Sn5Li2 in P4/mbm, Ga_Li center, 1 in 8
functional: DFT (PBE)
remark: doubtful: it includes the strain energy of another functional's geometry
energy of substitution: 1.1 eV

Ag5O6I in R-3c, Zn_Ag center (9-fold site), 1 in 10
functional: MACE-MPA-0 (machine-learned potential)
energy of substitution: -1.5 eV

B2AlAsSb2 in P3m1, Ge substituting for As, 1 in 4
functional: DFT (PBEsol)
energy of substitution: 1.1 eV

Pd2Pt in P-3m1, Ru_Pd center (next to 12 Pd), 1 in 16
functional: DFT (PBE)
energy of substitution: 0.6 eV

HfZrSi2 in P21/m, Ge_Si center (next to 3 Hf, 2 Si and 4 Zr), 1 in 16
functional: DFT (PBEsol)
energy of substitution: 0.3 eV

GeBiSbTe4 in R3m, Al_Ge center, 1 in 4
functional: DFT (LDA)
remark: doubtful: it includes the strain energy of another functional's geometry
energy of substitution: -0.3 eV

MgO in Fm-3m, P substituting for O, 1 in 16
functional: DFT (PBEsol)
energy of substitution: 9.6 eV

GaAl4P5 in I-4, Se substituting for P (next to 4 Al), 1 in 15
functional: DFT (r2SCAN)
remark: doubtful: it includes the strain energy of another functional's geometry
energy of substitution: 0.8 eV

IrRuO4 in P-421m, Al_Ru center, 1 in 4
functional: DFT (r2SCAN)
energy of substitution: -4.7 eV

MoTi4N5 in C2/m, C_N center (next to 2 Mo and 4 Ti), 1 in 15
functional: PET-OMAD-S (machine-learned potential)
energy of substitution: 1.0 eV

Zn4MgO5 in I4/mmm, Sn_Zn center (site 2 of 2), 1 in 20
functional: PET-OMat-S+D3(BJ) (machine-learned potential)
energy of substitution: 1.9 eV

MoTaS2Te2 in P-6m2, Nb_Ta center, 1 in 4
functional: DFT (PBE)
remark: doubtful: it includes the strain energy of another functional's geometry
energy of substitution: -0.4 eV

Al4Se3S in P3m1, Sn substituting for Al (site 2 of 4), 1 in 16
functional: PBE+D3(BJ)
remark: doubtful
energy of substitution: 1.6 eV

HfZrN2 in P-1, W substituting for Zr, 1 in 8
functional: DFT (r2SCAN)
energy of substitution: 3.9 eV

TaCr3CN3 in P3m1, Si_C center, 1 in 4
functional: DFT (LDA)
energy of substitution: 2.5 eV

NaLiTaNbO6 in R3, Pb substituting for Na, 1 in 4
functional: PET-OMAD-S (machine-learned potential)
energy of substitution: 2.6 eV

Sc2YN3 in Pmmm, Pb_Y center, 1 in 4
functional: DFT (PBEsol)
energy of substitution: 6.1 eV

ilmenite-type zinc metastannate, In_Sn center, 1 in 8
functional: PET-OMat-S (machine-learned potential)
energy of substitution: 1.4 eV

Sn3Ge2SiN8 in Imm2, Al_Ge center, 1 in 4
functional: DFT (PBEsol)
remark: doubtful: it includes the strain energy of another functional's geometry
energy of substitution: -1.5 eV

Ge2Si3 in C2/m, Bi_Ge center (next to 3 Ge and 1 Si), 1 in 12
functional: optB88-vdW
remark: doubtful: it includes the strain energy of another functional's geometry
energy of substitution: 1.7 eV

La2PbS4 in I-42d, Sb substituting for Pb, 1 in 4
functional: MACE-MPA-0 (machine-learned potential)
energy of substitution: 1.5 eV

HfSn4S7Se3 in P1, Te substituting for Se (site 1 of 3), 1 in 6
functional: PET-OMat-S+D3(BJ) (machine-learned potential)
energy of substitution: 0.6 eV

wurtzite aluminum nitride, Sn_Al center, 1 in 24
functional: TPSS
remark: doubtful: it includes the strain energy of another functional's geometry
energy of substitution: 5.6 eV

In2PSb in R3m, Sn_Sb center, 1 in 7
functional: DFT (r2SCAN)
energy of substitution: 0.9 eV

GeSi7 in R3, As substituting for Ge, 1 in 4
functional: DFT (LDA)
remark: doubtful: it includes the strain energy of another functional's geometry
energy of substitution: 0.1 eV

SnNi2LaSi in I4mm, In_Si center, 1 in 5
functional: DFT (PBEsol)
remark: doubtful: it includes the strain energy of another functional's geometry
energy of substitution: 0.6 eV

Al2GaP2As in P3m1, Zn_Al center (next to 3 As and 1 P), 1 in 8
functional: DFT (PBEsol)
energy of substitution: 1.2 eV

baddeleyite-type NbNO in P21/c, Cl_O center, 1 in 8
functional: SevenNet-0 (machine-learned potential)
energy of substitution: 3.4 eV

AlIn2As3 in I-4m2, Ga_Al center, 1 in 5
functional: PET-MAD-S 1.6 (machine-learned potential)
energy of substitution: 0.4 eV

WSSe in P3m1, Bi_Se center (site 1 of 4), 1 in 12
functional: DFT (LDA)
remark: doubtful: it includes the strain energy of another functional's geometry
energy of substitution: 2.5 eV

InAl3N4 in P-43m, Cd_In center, 1 in 4
functional: SevenNet-l3i5 (machine-learned potential)
energy of substitution: 1.9 eV

Al2Ga2As3P in Pm, Si_Ga center (next to 2 As and 2 P), 1 in 8
functional: PET-OMat-S (machine-learned potential)
energy of substitution: 1.1 eV